DFT results

β-strontium disilicide (110) surface, 4.7 Å slab by DFT (PBE) → ⟨d_NN⟩ 2.616 Å, slab thickness between the outermost nuclei 3.341 Å, minimum nearest-neighbour distance 2.310 Å